Computed values

α-aluminum oxide, C-F pair (C_Al–F_O), charge +3, spin 1/2, about C1 symmetry, nucleus: F with 2 Al at 1.86 to 1.87 Å, part of the defect, 2.78 Å from the atom with the most spin; r2SCAN on HSE06 geometries (remark: in a test radical the isotropic part was over 25% off the all-electron value); isotropic ¹⁹F hyperfine coupling constant -7.34 MHz; anisotropic ¹⁹F hyperfine constant b (A∥ = a + 2b) 2.16 MHz